Simulation summary

When (cyclopentadienyl)trimethoxohafnium adsorbed on a full inhibitor layer of (dimethylamino)trimethylsilane (bound by SiMe3(NMe2) + H* → SiC3H9* + C2H7N; 2.8 per nm²), less one molecule per cell, on amorphous SiO2 with 4.1 OH per nm² (1.45 nm² cell) is calculated with transition-state theory on ωB97M-V//r²SCAN+rVV10 (remark: not checked against measurements; one patch of a glass that a learned potential made; the slab has a lower form; with estimated vibrations), the Arrhenius E_des for intact molecular desorption at 250 °C is 0.73 eV, the decadic logarithm of the molecular desorption rate constant in s⁻¹ at 150 °C is 9.6, the decadic logarithm of the molecular desorption rate constant in s⁻¹ at 250 °C is 11.3 and the decadic logarithm of the molecular desorption rate constant in s⁻¹ at 350 °C is 12.4.